r2SCAN+rVV10 predicts that the etch step (*Ge)2(*GeCl)SiCl + HCl(g) → (*Ge)(*GeCl)SiCl2 + *GeH (HCl breaking the Si-Ge back bond) on Si0.5Ge0.5(100)-(2×1), with one Cl on each dimer atom (at the Si that starts bonded to Cl at 2.04, Ge at 2.38, Ge at 2.39 and Ge at 2.46 Å, whose 2.38 Å bond breaks, 1.22 nm² cell) (remark: not checked against measurements; one random arrangement of the alloy) has an adsorption energy before reaction (negative if bound) of -0.17 eV, a reaction energy (from the separated reactants to the product) of 0.26 eV and a reaction energy (from the separated reactants to the product, at the best site found) of 0.06 eV.
HSE06-D3(BJ)//r2SCAN+rVV10 gives the etch step (*O)2SiF(OH) + HF(g) → (*O)2SiF2 + H2O(g) (HF replacing OH) on α-quartz SiO₂(0001) with a silanol number of 9.7 OH/nm² (all geminal) (1.44 nm² cell) (remark: not checked against measurements) an adsorption energy before reaction (negative if bound) of -0.53 eV, a reaction energy (from the separated reactants to the separated products) of 0.12 eV, a reaction energy (from the separated reactants to the adsorbed products, before desorption) of -0.12 eV and a desorption energy of the gaseous product of 0.24 eV.
RPBE//r2SCAN+rVV10 gives the reaction Si2H6(g) + Cl* → SiH3* + SiH3Cl(g) (exchange with a surface group; the two bonds swap partners) at a surface Ge atom on Ge(111)-Cl surface (1.25 nm² cell) (remark: not checked against measurements) an adsorption energy before reaction (negative if bound) of 0.17 eV and a reaction energy (from the separated reactants to the separated products) of -0.52 eV.
rev-vdW-DF2//r2SCAN+rVV10 predicts that the reaction Ge2H6(g) → GeH3* + GeH3* (dissociative adsorption) at the two atoms of one dimer (bare Si and bare Si) on H-terminated Si(001)-(2×1) apart from the reaction site, with one Sb atom in the nearest equivalent top-layer site not bonded to the reaction site (no H on Sb, 2.36 nm² cell) (remark: not checked against measurements) has an adsorption energy before reaction (negative if bound) of -0.54 eV and a reaction energy (from the separated reactants to the product) of -2.49 eV.
HSE06-D3(BJ)//r2SCAN+rVV10 gives the reaction Si-H* + MoCl5 → Si-MoCl4* + HCl (ligand exchange on a hydrogen-ended surface) on H-covered Si(100)-(2×1) at 1 ML (one H per dimer atom) (1.18 nm² cell) (remark: not checked against measurements) an adsorption energy before reaction (negative if bound) of -0.96 eV, a reaction energy (from the separated reactants to the separated products) of -0.72 eV, a reaction energy (from the separated reactants to the adsorbed products, before desorption) of -0.99 eV and a desorption energy of the gaseous product of 0.27 eV.
RPBE//r2SCAN+rVV10 gives the ligand transfer F* + Sn(acac)2 → acac* + SnF(acac), which hands acac to a top Zn atom (originally bonded to 4 F and 1 O) on fluorinated wurtzite ZnO (101̄0) surface with an F coverage of 11.9 nm⁻² (1.34 nm² cell) (remark: not checked against measurements; the surface is metastable, as it has a lower form) an adsorption energy before reaction (negative if bound) of 0.10 eV, a reaction energy (from the separated reactants to the adsorbed products, before desorption) of 0.94 eV and a reaction energy (from the separated reactants to the separated products, in the surface's lowest form found) of 0.23 eV.
ωB97M-V//r2SCAN+rVV10 gives the reaction OH* + EtSH → SEt* + H2O (surface group's replacement) on anatase TiO₂(001) ALD starting surface with 4.7 terminal hydroxyls (OH) per nm² (1.28 nm² cell) (remark: not checked against measurements) an adsorption energy before reaction (negative if bound) of -0.65 eV, a reaction energy (from the separated reactants to the separated products) of 0.41 eV, a reaction energy (from the separated reactants to the adsorbed products, before desorption) of -0.02 eV and a desorption energy of the gaseous product of 0.43 eV.
ωB97M-V//r2SCAN+rVV10 gives the reaction S-H* + HfCl4 → S-HfCl3* + HCl (first ligand exchange) on zinc-blende ZnS(110), with one H2S for each top Zn, a third of them split into SH and H (1.22 nm² cell) (remark: not checked against measurements) an adsorption energy before reaction (negative if bound) of -1.18 eV, a reaction energy (from the separated reactants to the separated products) of -0.23 eV, a reaction energy (from the separated reactants to the separated products, at the best site found) of -0.70 eV, a reaction energy (from the separated reactants to the adsorbed products, before desorption) of -0.50 eV and a desorption energy of the gaseous product of 0.27 eV.
HSE06-D3(BJ)//r2SCAN+rVV10 predicts that the reaction Ga(CH3)3(g) → Ga(CH3)2* + CH3* (dissociative adsorption; Ga(CH3)2 goes to the P atom and CH3 to the Ga atom) at the two atoms of one dimer (bare Ga and bare P) on bare GaP(001)(2×4) mixed-dimer surface (2.36 nm² cell) (remark: not checked against measurements) has an adsorption energy before reaction (negative if bound) of -0.98 eV and a reaction energy (from the separated reactants to the product) of -1.50 eV.
r2SCAN+rVV10 predicts that the reaction O-H* + Ti(OiPr)4 → O-Ti(OiPr)3* + iPrOH (first ligand exchange) on monoclinic ZrO₂(001) ALD starting surface with 7.5 bridging hydroxyls (OH) per nm² (1.07 nm² cell) (remark: not checked against measurements) has an adsorption energy before reaction (negative if bound) of -2.44 eV, a reaction energy (from the separated reactants to the separated products) of -1.04 eV, a reaction energy (from the separated reactants to the separated products, at the best site found) of -2.33 eV, a reaction energy (from the separated reactants to the adsorbed products, before desorption) of -2.26 eV and a desorption energy of the gaseous product of 1.23 eV.
RPBE//r2SCAN+rVV10 gives the ligand transfer F* + SiCl4 → Cl* + SiFCl3, which hands Cl to a top Al atom (originally bonded to 5 F) on amorphous AlF₃ model (1.39 nm² cell) (remark: not checked against measurements; one site of one small amorphous model) an adsorption energy before reaction (negative if bound) of 0.19 eV, a reaction energy (from the separated reactants to the separated products) of -0.14 eV, a reaction energy (from the separated reactants to the adsorbed products, before desorption) of 0.12 eV and a desorption energy of the gaseous product of -0.25 eV.
RPBE//r2SCAN+rVV10 gives the etch step (*N)2SiF2 + CH2F2(g) → (*N)SiF3 + *N(CH2F) (CH2F2 breaking the Si-N back bond; once the site has reacted with 1 HF; the site also has a dative bond to *NH2) on (0001) surface of β-Si₃N₄ with 6.0 NH₂ nm⁻² and 6.0 NH nm⁻² (1.50 nm² cell) (remark: not checked against measurements) an adsorption energy before reaction (negative if bound) of -0.02 eV and a reaction energy (from the separated reactants to the product) of 1.36 eV.
rev-vdW-DF2//r2SCAN+rVV10 predicts that the reaction O-H* + Ta(NMe2)5 → O-Ta(NMe2)4* + HNMe2 (first ligand exchange) on amorphous Ta₂O₅ with a surface OH concentration of 4.7 per nm² (1.27 nm² cell) (remark: not checked against measurements; one patch of a glass that a learned potential made) has an adsorption energy before reaction (negative if bound) of -1.09 eV, a reaction energy (from the separated reactants to the separated products) of -1.56 eV, a reaction energy (from the separated reactants to the separated products, at the best site found) of -1.67 eV, a reaction energy (from the separated reactants to the adsorbed products, before desorption) of -2.43 eV and a desorption energy of the gaseous product of 0.86 eV.
r2SCAN+rVV10 predicts that the etch step *GaF3 + HCl(g) → *GaF3-Cl + H (on 1 O) (HCl splitting its H-Cl bond) on fluorinated β-Ga2O3(010), with 2.9 terminal F and 8.7 bridging F per nm² (1.37 nm² cell) (remark: not checked against measurements; the surface is metastable, as it has a lower form) has an adsorption energy before reaction (negative if bound) of -0.76 eV and an energy of the same dissociation (from the separated reactants to its lowest product found, which may be bonded otherwise than in the equation) of -1.10 eV.
ωB97M-V//r2SCAN+rVV10 predicts that the ligand transfer O* + SF4 → O-SF3* + F*, which hands F to a top Al atom (originally bonded to 3 O) on bare amorphous Al₂O₃ surface (1.11 nm² cell) (remark: not checked against measurements; a ligand has nearly transferred in the adsorbed state; one patch of a glass that a learned potential made) has an adsorption energy before reaction (negative if bound) of -1.15 eV.
r2SCAN+rVV10 gives the etch step CF4(g) → CF3 (on 1 Ni) + F (on 1 Si) (CF4 breaking its C-F bond) on clean NiSi(010) (Pnma setting, b the shortest axis) (1.13 nm² cell) (remark: not checked against measurements; the surface is metastable, as it has a lower form) an adsorption energy before reaction (negative if bound) of -0.19 eV and a reaction energy (from the separated reactants to the product) of -1.77 eV.
ωB97M-V//r2SCAN+rVV10 gives the ligand transfer F* + Hhfac → hfac* + HF, which hands hfac to a top Hf atom (originally bonded to 5 F and 3 O) on fluorinated (1̄11)-oriented slab of monoclinic HfO₂ with 18.3 × 10¹⁴ fluorine atoms per cm² (1.31 nm² cell) (remark: not checked against measurements; the starting site has a lower form; the surface is metastable, as it has a lower form) an adsorption energy before reaction (negative if bound) of -0.89 eV, a reaction energy (from the separated reactants to the separated products) of -0.29 eV and a reaction energy (from the separated reactants to the adsorbed products, before desorption) of -0.27 eV.
r2SCAN+rVV10 predicts that the ligand transfer O* + NbF5 → O-NbF4* + F*, which hands F to a top Mg atom (originally bonded to 5 O) on bare (100) facet of MgO (1.41 nm² cell) (remark: not checked against measurements) has an adsorption energy before reaction (negative if bound) of -3.21 eV and a reaction energy (from the separated reactants to the product) of -0.52 eV.
rev-vdW-DF2//r2SCAN+rVV10 predicts that the reaction O-H* + Hf(NMe2)4 → O-Hf(NMe2)3* + HNMe2 (first ligand exchange) on GaN(0001), with OH on three in four of the top Ga atoms and H2O on the rest (1.05 nm² cell) (remark: not checked against measurements; the polar slab has an unscreened field) has an adsorption energy before reaction (negative if bound) of -0.86 eV.
rev-vdW-DF2//r2SCAN+rVV10 predicts that the reaction HfCl4 → HfCl3* + Cl* (dissociative adsorption) on W(110) clean surface (1.13 nm² cell) (remark: not checked against measurements) has an adsorption energy before reaction (negative if bound) of -2.74 eV, a reaction energy (from the separated reactants to the product) of -2.63 eV and a reaction energy (from the separated reactants to the product, at the best site found) of -2.79 eV.
HSE06-D3(BJ)//r2SCAN+rVV10 gives the reaction Mg(C5H5)2(g) + H* → MgC5H5* + C5H6(g) (exchange with a surface group; the molecule's C atom bonds to the surface group's H atom, and the rest of the molecule stays on the surface) at a surface Ga atom on H-passivated In₀.₂₅Ga₀.₇₅N(0001) (H on three top atoms in four, 1.11 nm² cell) (remark: not checked against measurements; one random arrangement of the alloy) an adsorption energy before reaction (negative if bound) of -1.16 eV, a reaction energy (from the separated reactants to the separated products) of 0.37 eV, a reaction energy (from the separated reactants to the adsorbed products, before desorption) of -0.60 eV and a desorption energy of the gaseous product of 0.96 eV.
ωB97M-V//r2SCAN+rVV10 gives the ligand transfer F* + Si(CH3)4 → CH3* + SiF(CH3)3, which hands CH3 to a top La atom (originally bonded to 9 F) on LaF₃(0001) surface (1.33 nm² cell) (remark: not checked against measurements) an adsorption energy before reaction (negative if bound) of -0.55 eV.